DFT results

Ti3ZrN4 [Pm-3m] / PBEsol / energy of formation -1.9 eV per atom